Calculated properties

[PET-MAD-S 1.6 (machine-learned potential)] SnGe3S4Se4, 2D slab (remark: doubtful: the cell and its end members may not have kept one structure): alloy formation energy referenced to the corresponding SnSSe and GeSSe sheets = 21.48 meV per atom